DFT results

Formula	Symmetry	Theory	Mean atomic volume [Å^3/atom]
trigonal TaTiN$_2$	P321	PET-OMAD-S (machine-learned potential)	10.7
trigonal Sr$_2$SCl$_2$	P$\bar{3}$m1	DFT (LDA)	26.2